Simulation summary

Q: What does Stillinger-Weber (force field) give for 2H-zinc sulphide (initial structure: wurtzite)?
A: The energy relative to the R3m (form 1) phase is 0.00 meV/atom.